Computed values

| compound | theory | energy relative to the starting structure [eV] |
|---|---|---|
| defect of charge −1 in silicon comprising 1 added Pd, 2 added H and 1 missing Si (geometry 264002) | PBEsol | -1.94 |